Calculations on V$_{2}$Fe$_{2}$Co$_{2}$GaAl [P$\bar{4}$m2, No. 115] with DFT (r2SCAN) yield a V 3d orbital occupancy per atom of 3.9, a V 3d-band center vs. E$_{F}$ (occupied states) of -2.51 eV, a Fe 3d orbital occupancy per atom of 6.9, a Fe 3d-band center vs. E$_{F}$ (occupied states) of -2.18 eV, a Co 3d orbital occupancy per atom of 7.8 and a Co 3d-band center vs. E$_{F}$ (occupied states) of -2.63 eV.

Calculations on Au5AlBi [P4/mmm] with DFT (r2SCAN) yield an electric field gradient (EFG) V$_{zz}$ at aluminum nuclei of 0.02 ×10²¹ V/m², an electric field gradient (EFG) V$_{zz}$ at bismuth nuclei of 19.7 ×10²¹ V/m², an asymmetry parameter of the electric field gradient at Bi of 0.00, a Bi quadrupolar coupling constant C$_{Q}$ (absolute value) of 201 MHz and a highest-frequency Bi NQR line of 33.5 MHz.

With DFT (r2SCAN), we obtain for Ba$_{2}$Fe$_{2}$P$_{2}$N [C2/m, No. 12] an average volume per atom of 21 Å^3/atom.

With DFT (r2SCAN), we obtain for Sc3Mg3Pt2Au [P-62m] an average QTAIM charge of Sc of 1.59 e, an average QTAIM charge of Mg of 1.49 e, an average QTAIM charge of Pt of -3.00 e and an average QTAIM charge of Au of -3.22 e.

Calculations on KCuMnSe$_{2}$S [Cmcm, No. 63] with DFT (r2SCAN) yield a ΔE$_{f}$ of -0.8 eV per atom.

With r²SCAN+U+rVV10 shifted to the HSE06 gap, we obtain for TlCrGeCl$_{6}$ [P312, No. 149] a refractive index extrapolated to infinite wavelength of 2.01, a high-frequency dielectric constant ε$_{∞}$ of 4.03, a 589 nm refractive index of 2.10, a birefringence Δn at long wavelengths of 0.033, a refractive-index anisotropy at 589 nm of 0.036 and a direct absorption onset at α = 1 μm⁻¹ of 2.67 eV.

Calculations on Sr$_{6}$Ga$_{5}$ [Immm, No. 71] with DFT (r2SCAN) (remark: metallic, and in good metals electrons carry most of the heat) yield a Pugh's ratio B/G of 1.57, a P-wave velocity V$_{P}$ of 3.51 km/s, a sound velocity v$_{T}$ (shear mode) of 2.06 km/s, a mean sound velocity v$_{m}$ of 2.28 km/s, a θ$_{D}$ of 214 K and a minimum lattice thermal conductivity of 0.42 W m⁻¹ K⁻¹.

Calculations on In2SiClF5 [I4mm] with DFT (r2SCAN) yield an effective mass of electrons in the (001) plane of 1.5 m0 and an electron mass parallel to the c-axis of 0.35 m0.